Compound & Symmetry & Case & Theory & Remark & Result \\
\hline
Na2SnBrI3 & I4mm & at 6 GPa & PBEsol & doubtful: the k-mesh, or the interpolation on it, may be too coarse & hole mass (harmonic mean over directions) 0.138 m_e \\
monoclinic V2WHfC4 & C2/m & - & PET-OMat-S (machine-learned potential) & without LO-TO splitting & highest zone-center phonon 679 cm-1 \\